r2SCAN+rVV10 run on BeCdSn2As4 (space group I-4), (100) surface plane finished: surface energy = 0.95 J/m2